Compound; Space group; System; Method; Remark; Change in the relaxed work of separation per Mo atom (its segregation energy from the crystal to the new surface, negative if it embrittles) [eV]; Relative change in the relaxed work of separation (from the pure crystal's) [%]
copper; Fm3̄m, #225; (100) cleavage through a layer of substitutional Mo on Cu sites, 3.92 Mo atoms/nm² (1 per 4 primitive surface cells), charge-neutral supercell, cleaved between atomic layers 1.79 Å apart; RPBE on rescaled r²SCAN geometries; the same calculation in r2SCAN missed its lab check; 0.62; 14.8